When RbBi(SCN)4 in P21212 is calculated with r2SCAN meta-GGA (remark: signs depend on the cell's orientation), the electrons' part of the Pockels coefficient (r63) is -1.49 pm/V, the electrons' part of the Pockels coefficient (r52) is -1.62 pm/V and the electrons' part of the Pockels coefficient (r41) is -1.14 pm/V. We ran r2SCAN meta-GGA on LaGaOSe2 in Pca2_1 (remark: signs depend on the cell's orientation) and found that its electrons' part of the Pockels coefficient (r33) is 1.68 pm/V, its electrons' part of the Pockels coefficient (r42) is -0.47 pm/V, its electrons' part of the Pockels coefficient (r51) is -0.42 pm/V, its electrons' part of the Pockels coefficient (r13) is -0.44 pm/V and its electrons' part of the Pockels coefficient (r23) is -0.46 pm/V. We ran r2SCAN meta-GGA on Mg2InPN4 in Pmn2_1 (remark: signs depend on the cell's orientation) and found that its electrons' part of the Pockels coefficient (r33) is 0.51 pm/V, its electrons' part of the Pockels coefficient (r23) is -0.16 pm/V, its electrons' part of the Pockels coefficient (r42) is -0.15 pm/V, its electrons' part of the Pockels coefficient (r51) is -0.55 pm/V and its electrons' part of the Pockels coefficient (r13) is -0.51 pm/V. We ran r2SCAN meta-GGA on Rb3VO(CO3)(O2)2 in Cm (remark: signs depend on the cell's orientation) and found that its electrons' part of the Pockels coefficient (r51) is -1.15 pm/V, its electrons' part of the Pockels coefficient (r13) is -1.16 pm/V, its electrons' part of the Pockels coefficient (r11) is -1.14 pm/V, its electrons' part of the Pockels coefficient (r33) is -0.18 pm/V, its electrons' part of the Pockels coefficient (r31) is -0.97 pm/V and its electrons' part of the Pockels coefficient (r42) is -0.51 pm/V.